| crystal | space group | case | functional | remark | result |
|---|---|---|---|---|---|
| nitrogen substituting for oxygen in amorphous InGaZnO$_{4}$ with a low density of 4.75 g/cm³ | - | at an O site originally bonded to Ga at 1.83 Å, Ga at 1.85 Å, Zn at 1.90 Å | DFT (r2SCAN) | a learned potential made the glass; not checked against measurements, and a related check on crystals missed; one site in one model; includes a lasting rearrangement of the glass; in a larger cell the conduction band may take its electrons | (+/−) level relative to the valence band maximum 0.82 eV |
| the Σ7 (321)[-111] symmetric tilt grain boundary in bcc Mo | - | pulled along its normal at 0 K with the lateral lattice held, 30-site bicrystal 2.7 Å across at its narrowest with boundaries 13 Å apart, 450 eV cutoff, strain counted from the clean bicrystal's length, tension positive | DFT (r2SCAN) | - | normal stress at 0% strain 0.0 GPa; normal stress at 3% strain 9.7 GPa; normal stress at 6% strain 17.5 GPa; normal stress at 9% strain 23.4 GPa; normal stress at 9.75% strain 24.6 GPa |
| SiC | P6$_{3}$mc, hexagonal | N substituting for C at the Si-core basal-plane 30° Shockley partial, 4H polytype, Burgers vector 1/3⟨1-100⟩, line along ⟨11-20⟩, glide plane (0001), core structure: glide set, with its core atoms paired along the line, one defect per 12.3 Å of line | DFT (r2SCAN) | - | distance between N and its closest neighboring atom at the core, charge +1 1.85 Å; Löwdin charge on N at the dislocation core in charge state +1 -0.87 e; distance from the dislocation core center to the most stable site, q = +1 2.3 Å; ΔV/V (Voronoi) of its most favorable site in the clean core (q = +1) -3.0 % |
| TiSi | Pnma | N migration by the interstitial mechanism, at the highest saddle for diffusion in three dimensions, N next to 1 Si and 3 Ti | DFT (r2SCAN) | - | minimum N-Si distance 1.70 Å; minimum N-Ti distance 1.87 Å; shortest distance from N to any Si site of the undistorted host lattice 1.31 Å; jump length of N 1.94 Å |
| gas-phase silylation reaction WF$_{6}$ + SiHCl$_{3}$ → W(SiCl$_{3}$)F$_{5}$ + HF | - | - | r²SCAN-D4//ωB97X-D3(BJ) | not checked against measurements | enthalpy of the singlet transition state relative to the separated reactants at 298 K 214.9 kJ mol⁻¹ |
| a-Si$_{2}$N$_{2}$O | - | reaction Si-N + H2O → Si-OH + H-N of one molecule with one Si-N bond, at one 1.75 Å bond picked as typical, with the attacked Si bonded to 4 N, and the leaving N to 3 Si at angles of 109° and 121° to the bond, in the product | r²SCAN+rVV10 | a learned potential made the glass; the attacked bond doesn't fully break | Bader charge on the attacked Si atom 3.12 e; q$_{Bader}$(leaving N) -1.96 e; Bader effective charge of the O atom originating from the molecule -1.43 e; Bader charge on the transferred H atom 0.45 e |
| GaP | - | phosphorus–gallium divacancy, charge +1, spin 1/2, about Cs symmetry, nucleus: P with 4 Ga at 2.36 to 2.38 Å, 3.86 Å from the atom with the most spin, mean of 2 alike | PBEsol on HSE06 geometries | - | net unpaired spin inside the atomic Voronoi polyhedron 0.043 electrons |
| gaseous Hf(NMe2)3(OiPr) | - | name: tris(dimethylamido)(isopropoxo)hafnium | ωB97X-D3(BJ) | - | Hf Hirshfeld charge 0.72 e; Hirshfeld partial charge on each N(CH3)2 ligand -0.17 e; Hirshfeld charge on the isopropoxide ligand -0.22 e |
| Ru5 cluster adsorbed on monolayer MoSe$_{2}$ | - | unreacted with the surface | r²SCAN+rVV10 | this method missed its lab check; the flat form isn't level | energy of the heaped or upright form less the flat-lying form -1.73 eV |
| amorphous In-Ga-Zn-O (In:Ga:Zn = 2:1:1) | - | O atom (bonded to 1 In and 2 Ga; 2.59 Å from the defect) at interstitial H (charge +1; as a hydroxyl; nearest metals In at 2.7 Å, In at 2.7 Å, In at 2.8 Å, In at 3.2 Å and Ga at 3.4 Å) | DFT (r2SCAN) | not checked against measurements; a learned potential made the glass; without the cell's charged background, about 0.2 eV higher per unit of positive charge; with the core hole its sign may differ | O 1s XPS binding energy shift (initial-state approximation) referenced to the mean of all O sites in the defect-free film 0.14 eV; defect-induced initial-state shift in the O 1s binding energy of the same atom 0.36 eV |
| isolated system of one neutral chlorine atom and one neutral rhodium atom | - | lowest electronic state found, relative to the separate atoms | scalar-relativistic LDA | not checked against measurements | interatomic potential energy U(r) at r = 1.2 Å 36.12 eV; interatomic potential energy U(r) at r = 1.3 Å 20.83 eV; interatomic potential energy U(r) at r = 1.4 Å 11.08 eV; interatomic potential energy U(r) at r = 1.5 Å 4.815 eV; interatomic potential energy U(r) at r = 1.6 Å 0.822 eV; interatomic potential energy U(r) at r = 1.8 Å -3.154 eV |
| non-crystalline SiO$_{2}$ with 4.1 surface OH groups per square nanometer | - | reaction O-H* + Mo(NtBu)2(NMe2)2 → O-Mo(NtBu)2(NMe2)* + HNMe2 (Mo(NtBu)2(NMe2)2 = bis(tert-butylimido)bis(dimethylamido)molybdenum) at a full inhibitor layer of acetic acid (bound by AcOH + OH* → C2H3O2* + H2O; 3.4 per nm²), less one molecule per cell,, 1.45 nm² cell | optB88-vdW//r²SCAN+rVV10 | not checked against measurements; an unconfirmed saddle; one patch of a glass that a learned potential made; the slab has a lower form | E$_{TS}$ relative to the separated reactants -1.21 eV; activation barrier from the adsorbed state 0.09 eV |
| O vacancy near the Al$_{2}$O$_{3}$/4H-SiC(0001) interface | - | 5.3 Å into the amorphous Al2O3 from interface 2, the C face, (000-1), of 4H-SiC against Al2O3, at a site bonded to 3 Al | HISS | one site in one model; a metastable level in HSE06; not converged with the cell's size; the same calculation in HSE06 missed its lab check | +1/0 trap level above the valence band edge of 4H-SiC 2.09 eV |
| nonpolar o-phase (Pbcn) Hf$_{0.5}$Zr$_{0.5}$O$_{2}$ (111) film with 5 layers of metal ions and vacuum on both sides | - | indexed on a 4.9 × 5.7 × 5.2 Å cell, Hf and Zr in alternate planes, with 2 H2O taken up on each face per 48 Å² cell | one-shot HSE06 on r²SCAN+rVV10 orbitals and geometries | not checked against measurements; sensitive to the arrangement of H; the k-mesh can miss a band edge | E$_{EA}$ from the bulk CB edge on the high-vacuum-level side of the film 2.17 eV; bulk-based EA of the surface with the lower E$_{vac}$ 2.00 eV |
| gaseous Sr(OH)2 | - | name: dihydroxostrontium | ωB97M-V without VV10//ωB97X-D3(BJ) | - | net dipole moment 3.09 D |
| anatase TiO$_{2}$ | - | O-site B | DFT (r2SCAN) | - | nearest-neighbor B-O distance (charge state +5) 1.36 Å; off-centre displacement of the B atom at charge +5 2.32 Å |
| gaseous CHI3 | - | name: triiodomethane | binary-encounter-Bethe (BEB) theory on Hartree-Fock orbitals with an ωB97M-V threshold | not checked against measurements | k$_{ion}$ (Maxwellian electrons, k$_{BT}$ = 2 eV) 9.1e-16 m³/s; k$_{ion}$ (Maxwellian electrons, k$_{BT}$ = 3 eV) 6.5e-15 m³/s; k$_{ion}$ (Maxwellian electrons, k$_{BT}$ = 5 eV) 3.6e-14 m³/s; k$_{ion}$ (Maxwellian electrons, k$_{BT}$ = 10 eV) 1.6e-13 m³/s |
| aqueous-phase rupture of the Si–Ge linkage in SiH$_{2}$(GeH$_{3}$)-GeH$_{3}$, a cluster mimicking SiGe, by HF$_{2}$⁻ in the presence of NH$_{4}$⁺ | - | 3 further explicit waters, etchant at 1 mol/L, its parts already together, associative path | r²SCAN-D4/SMD//B3LYP-D4 | this method missed its lab check; rough, as its top isn't a saddle; ωB97M-V's barriers for Ge and SiGe are far above those from measured etch rates | overall free-energy barrier ΔG‡ (25 °C, largest climb from the reactants or any earlier minimum) 86.7 kJ mol⁻¹; common logarithm of the transition-state theory (TST) rate per bond per second with 1 molar pre-associated etchant at 25 °C -2.4 |
| reaction [Al(H$_{2}$O)$_{6}$]³⁺ + C$_{2}$H$_{3}$O$_{2}$⁻ ⇌ [Al(C$_{2}$H$_{3}$O$_{2}$)(H$_{2}$O)$_{5}$]²⁺ + H$_{2}$O in aqueous solution | - | ligand, in any protonation state: acetate | ωB97M-V/SMD//B3LYP-D4 with 12 explicit outer waters plus a DLPNO-CCSD(T) correction found without them | the same calculation in ωB97M-V/SMD missed its lab check; the method's mean absolute error on like measurements is 2.3 log units | binding constant expressed as log10 K at 25 °C 3.9 |
| single Ru adatom on a single pseudomorphic layer of Rh on Cu(111) | - | - | DFT-PBEsol | the same calculation in r2SCAN+rVV10 missed its lab check on metal adatoms; functionals disagree on its spin; the added element's arrangement is assumed | atomic adsorption energy with respect to the isolated atom (negative means binding) -5.196 eV |
| F-substituted rutile TiO$_{2}$ (8-f.u. supercell, 4 F_O, 1 titanium vacancy) | - | lowest arrangement found, stress-free, space group C2/m, the ideal rutile cell's axes a ≤ b, single domain at 0 K and fixed strain | DFT-PBEsol | the same calculation in r2SCAN+rVV10 missed its lab check; undoped rutile TiO2 comes out much too soft | smallest principal static dielectric constant ε$_{s}$,min 53.9; intermediate principal component of the diagonalized static dielectric tensor 73.5; largest eigenvalue of the static dielectric tensor 140 |
| WSi2 | I4/mmm | randomly placed B atoms on Si sites, 3.2 per 100 lattice sites, or 5% of the Si sites | DFT-PBEsol | - | RMS atomic displacement from lattice sites 0.04 Å; largest principal strain against the perfect crystal at equal volume (in any cell, uncertain by up to 2 points) 0.4 % |
| Sn adatom on a free-standing 1T-TiS$_{2}$ monolayer with a nearest-neighbour S divacancy across the layer, one vacancy in the top and one in the bottom face | - | - | r²SCAN+rVV10 | not checked against measurements; the empty opening is metastable | permeation barrier across the sheet, referenced to the landing site 1.59 eV; through-sheet diffusion barrier from the deepest site 1.73 eV |
| polar orthorhombic (Pca21) HfO$_{2}$ with Dy on 12.5% of the cation sites and compensating vacancies on 3.12% of the O sites | - | stress-free, one quasi-random Hf28Dy4O62 cell, single domain, axis 1 the long one and 3 along the polarization as counted from fluorite | DFT (LDA) | not checked against measurements | piezoelectric modulus d$_{33}$ -1.8 pm/V; piezoelectric modulus d$_{31}$ 3.2 pm/V; piezoelectric modulus d$_{32}$ -3.1 pm/V; piezoelectric modulus d$_{15}$ 5.3 pm/V; piezoelectric modulus d$_{24}$ 10.6 pm/V; d33,f piezo coefficient of a clamped thin film (c-axis direction) -1.92 pm/V |